crystal & space group & functional & EFG V$_{zz}$ (S) [×10²¹ V/m²] & η$_{Q}$(S) & unsigned quadrupole coupling constant (QCC) of S [MHz] & highest ν$_{NQR}$(S) [MHz] \\
\hline
Rb6US6 & R-3 & r²SCAN+rVV10 & 2.05 & 0.59 & 3.44 & 1.81 \\